First-principles data

SrMgO₂ (P3₁21) | DFT-HSE06 | V/N: 15 Å³/atom
CaCu2Au3 (P6/mmm) | GAM | V/N: 20 Å³/atom
CdGaAsS (R3m), +2% (0001) biaxial strain | DFT-r2SCAN | V/N: 25 Å³/atom
rock-salt HfC | MS2 | V/N: 12 Å³/atom
Sn₂ZnN (C2/m) | PET-MAD-S 1.6 (machine-learned potential) | V/N: 18 Å³/atom
WMoVC₃ (P6̄) | PET-OMat-S (machine-learned potential) | V/N: 10 Å³/atom
NiVP₂ (P6₃/mmc) | HISS | V/N: 12 Å³/atom
YLu₃Zr₂P₆ (Amm2), -1.5% (010) biaxial strain | DFT-HSE06 | V/N: 20 Å³/atom
Ni₂Co₃Pd (P6̄m2), -1.5% (112̄0) biaxial strain | EAM (force field) | V/N: 12 Å³/atom
ScVB₄ (P6/mmm) | r²SCAN+SOC | V/N: 9 Å³/atom
V5Ni (Cmmm), at 4.5 GPa | PET-OMat-S (machine-learned potential) | V/N: 13 Å³/atom
SrYAgSe₃ (Cmcm) | DFT-HSE06 | V/N: 26 Å³/atom